Calculated properties

Calculations on Al₃Au₄Ca in P4/mmm with r²SCAN yield a nearest-neighbour bond length d(Au–Al) of 2.55 Å and a nearest-neighbour bond length d(Ca–Al) of 3.37 Å.
With r²SCAN, we obtain for Ga₂Cu₄La₃ in C2/m a nearest-neighbour bond length d(Cu–Ga) of 2.53 Å and a nearest-neighbour bond length d(La–Cu) of 2.97 Å.
With r²SCAN, we obtain for Pt6AuZn in P4/mmm a Pt–Pt nearest-neighbor distance of 2.74 Å, a nearest-neighbour bond length d(Pt–Zn) of 2.74 Å and a nearest-neighbour bond length d(Pt–Au) of 2.78 Å.
Calculations on MnSrN₂ in Cmce with r²SCAN yield a nearest-neighbour bond length d(Mn–N) of 1.79 Å and a nearest-neighbour bond length d(Sr–N) of 2.52 Å.
Calculations on KBe2AsH2 in Cmcm with r²SCAN yield a nearest-neighbour bond length d(Be–H) of 1.51 Å, a nearest-neighbour bond length d(Be–As) of 2.26 Å and a nearest-neighbour bond length d(K–H) of 3.04 Å.
With r2SCAN+U, we obtain for TiMn₂Ba₃O₉ in P6₃/mmc a nearest-neighbour bond length d(Mn–O) of 1.91 Å, a nearest-neighbour bond length d(Ti–O) of 1.99 Å and a nearest-neighbour bond length d(Ba–O) of 2.83 Å.
With r2SCAN+U+rVV10, we obtain for Rb6MnI8 in R-3 a nearest-neighbour bond length d(Mn–I) of 2.97 Å and a nearest-neighbour bond length d(Rb–I) of 3.62 Å.
Calculations on CuNa₄PoO₆ in C2/c with r²SCAN yield a nearest-neighbour bond length d(Cu–O) of 1.98 Å, a nearest-neighbour bond length d(Po–O) of 2.01 Å and a nearest-neighbour bond length d(Na–O) of 2.23 Å.